compound  symmetry  theory  result
Ti3InC  No. 65  HSEsol+SOC  average DOS within approximately ±0.2 eV of the Fermi level 0.383 states/eV per atom
Nb2VRh  No. 123  rSCAN  average DOS within approximately ±0.2 eV of the Fermi level 0.841 states/eV per atom; mean Fermi speed 3.030 10⁵ m/s
TiMoPd  No. 129  rMS-RPBEl  average DOS within approximately ±0.2 eV of the Fermi level 0.662 states/eV per atom
In5N4P  No. 160  optB88-vdW  average DOS within approximately ±0.2 eV of the Fermi level 0.066 states/eV per atom